DFT results

formula & case & theory & remark & zero-point correction to the energy of the molecule beside the bond before it reacts (relative to the free gas and the empty glass) [eV] \\
\hline
non-crystalline CaMgSi$_{2}$O$_{6}$ & reaction Si-O + HF → Si-F + H-O of one molecule with one Si-O bond, at one 1.62 Å bond picked for a low transition state, with the attacked Si bonded to 4 O, and the leaving O to 1 Si and 2 Mg at angles of 110° and 120° to the bond & r2SCAN+rVV10 & a learned potential made the glass; other bonds change too & 0.08 \\